Simulation summary

H_i near the a-HfO₂/a-SiO₂ interface, on the a-SiO₂ side, 0.5 Å from interface 2, bonds: 1 O at charge +1, 1 Si at charge -1
functional: HISS
remark: one site in one model; the same calculation in HSE06 missed its lab check
trap energy E_T − E_V for the +1/-1 transition, with respect to the a-HfO₂ valence band: 4.65 eV

V_O near the a-HfO₂/a-Al₂O₃ interface, distance to interface 2 = 1.0 Å, in a-Al₂O₃, nearest neighbors 2 × Al, 1 × Hf
functional: HSE06
remark: one site in one model; not converged with the cell's size; a lower structure may be missing; this method missed its lab check
trap energy E_T − E_V for the +2/0 transition, with respect to the a-HfO₂ valence band: 3.77 eV
(+2/0) charge transition level below the CBM of amorphous HfO₂: 1.78 eV
trap energy E_T − E_V for the +2/0 transition, with respect to the a-Al₂O₃ valence band: 3.57 eV
(+2/0) charge transition level below the CBM of amorphous Al₂O₃: 1.87 eV